{"formula": "La8RhIr3Au3", "sg": "R-3m, #166", "xc": "DFT (r2SCAN)", "reflectance dip wavelength [nm]": 440, "reflectivity at the bottom of the spectral dip [%]": 38}